Within DFT-r2SCAN, a (110) slab of Ti₂MoAu (space group Fm3̄m, No. 225) (slab: large) is found to have a r²SCAN ΔE_ads(H) of -1.15 eV, an OH adsorption energy using the regularized-restored SCAN (r²SCAN) functional of -2.242 eV and a r2SCAN adsorption energy of H relative to that of OH of 1.09 eV.

ordered SiTe₀.₇₅Se₀.₂₅ (space group P2/c, No. 13) was studied in r2SCAN+rVV10, where its net spin moment equals 0.0 μ_B/atom.

Gallium at an interstitial site (Gaᵢ) in In₄GeS₄ (space group Pa3̄, No. 205) was studied in a hydrogen-like model (on r2SCAN's band mass) (remark: a hydrogen-like estimate), where its donor ionization energy equals 0.02 eV.

Cu₈Ti₁₅SbO₄₀ (space group P1, No. 1) was studied in DFT-r2SCAN (remark: the magnetic order is undecided), where its net spin moment equals 0.1 μ_B/atom.

SrTi7Ta8C16 (space group P-1) was studied in DFT-PBEsol, where its modulus of elasticity in shear equals 199 GPa and its modulus of elasticity equals 483 GPa.

Pb at infinite dilution in MgSi₂₃ (space group Pm3̄n, No. 223) was studied in DFT-r2SCAN, where its enthalpy of dissolution per Pb atom equals 0.32 eV, its enthalpy of solution of Pb at saturation equals 0.32 eV and its ΔV per Pb atom equals 3.2 Å³.

In experiments on SrWO4 (I41/a), the formation enthalpy is -2.8006 eV/atom (298 K). Within DFT-HSE06, scheelite-type strontium tungstate is found to have a formation energy from the elements of -2.7 eV/atom.

zinc-blende gallium bismuthide was studied in DFT-HSE06, where its calculated band-gap energy equals 0.0 eV.

Ca₃Ni₂Ge₇ (space group Cmmm, No. 65) was studied in DFT-r2SCAN, where its bulk modulus equals 77 GPa.

Within band alignment in G0W0 (on r2SCAN's bands), the (110) surface of chalcopyrite LiGaTe2 (space group I-42d) (remark: about 0.3 eV more on a face of like energy) is found to have a conduction-band margin for H₂ generation at pH 7 from one-shot GW of 0.46 eV and a limiting driving force for water splitting at pH 7 on the most stable surface (G0W0) of 0.46 eV.

In the lab, YF3 (Pnma) shows a formation enthalpy of -1718.8 kJ/mol (298 K). Within DFT-r2SCAN, YF₃ (yttrium trifluoride) (space group Immm, No. 71) is found to have a formation energy from the elements of -4.4 eV/atom.

MgS (magnesium sulphide) (space group F4̄3m, No. 216) was studied in derived from r2SCAN, and from the RPA on the lowest face (on RPBE's orbitals, with r2SCAN's relaxation), where its Griffith fracture toughness KIc from the RPA surface energy equals 0.286 MPa √m.

A (001) slab of Pt₅TlSi (space group P4/mmm, No. 123) was studied in DFT-r2SCAN, where its surface energy equals 1.3 J/m².

Within DFT-r2SCAN, Ba₂PtCu (space group R3m, No. 160) is found to have a net spin moment of 0.0 μ_B/atom.

Within DFT-PBEsol, a (112̄1) slab of IrB (iridium monoboride) (space group P6̄m2, No. 187) is found to have a surface energy of 2.2 J/m².

Within DFT-r2SCAN, GaSbO₂ (space group P6₃/mmc, No. 194) (spin polarization neglected) is found to have a calculated band-gap energy of 0.0 eV.

Within DFT-r2SCAN, a neutral missing oxygen atom (VO) in ordered Ba₀.₅Sr₀.₅TiO₃ (space group P4/mmm, No. 123) is found to have a change in total supercell magnetisation on introducing a vacancy of 0.00 Bohr magnetons.

BaMg(CO3)2 (space group R-3c) was studied in DFT-HSE06, where its calculated band-gap energy equals 6.3 eV.

Within DFT-r2SCAN, a (011) slab of PbW₂O₈ (space group P2/c, No. 13) is found to have an ionisation energy of 9.1 eV.

Na2Nb4O11 (space group Cc) was studied in DFT-r2SCAN, where its net spin moment equals 0.0 μ_B/atom.

Zn4Si2O7(OH)2·H2O (space group Imm2) was studied in DFT-HSE06, where its calculated band-gap energy equals 5.2 eV.

Within DFT-HSE06, MgTiN2 (space group R-3m) is found to have a calculated lowest direct bandgap of 2.59 eV, a crystallographic density Dx of 4.30 g/cm³ and an energy relative to the most stable decomposition products of -122 meV per atom.

Within DFT-r2SCAN, a (210) slab of orthorhombic lanthanum manganite is found to have a surface energy of 1.3 J/m².

Within the study of a defect (r2SCAN, against HSE06's band edges), interstitial Na in Al2SbP (space group I-42d) is found to have an energy of formation of the defect with the Fermi energy at the gap centre, in the growth limit that favours it of 1.27 eV and an interstitial formation energy at mid-gap (elemental reference) of 0.61 eV.

Hydrogen at an interstitial site (Hᵢ) in SrCaMgP₂ (space group Cmc2₁, No. 36) was studied in the study of a defect (r2SCAN+rVV10, against HSE06's band edges), where its energy of formation of the defect with the Fermi energy at the gap centre, in the growth limit that favours it equals 1.15 eV.

Within B3LYP, sulvanite-type copper niobium sulfide is found to have a calculated band-gap energy of 3.0 eV.

Within DFT-r2SCAN, a (111) slab of B-tantala (space group C2/c, No. 15) is found to have an ionisation energy of 7.6 eV.

A (111) slab of Ca₇BiZr₈(BO₃)₁₆ (space group P1̄, No. 2) was studied in DFT-r2SCAN (remark: may be polar), where its surface energy equals 0.7 J/m².

A (122) slab of W₃Mn₃B₄ (space group Amm2, No. 38) was studied in the study of adsorption in BEEF-vdW (on RPBE's structures), where its standard deviation of the hydrogen adsorption energy over the BEEF-vdW ensemble equals 0.06 eV, its standard deviation of the nitrogen adsorption energy over the BEEF-vdW ensemble equals 0.17 eV and its Bayesian error estimate (BEEF-vdW) for the difference in hydrogen and nitrogen adsorption energies equals 0.16 eV.

Within DFT-HSE06, Cd4BeTe5 (space group I-4) is found to have a calculated lowest direct bandgap of 1.98 eV.

Within r2SCAN+rVV10, a (001) slab of orthorhombic rubidium molybdate (space group Pnma, No. 62) is found to have a surface energy of 0.3 J/m².

Bi₃In₅O₁₂ (space group Ia3̄d, No. 230) was studied in G0W0 with spin-orbit coupling, where its calculated band-gap energy equals 3.5 eV.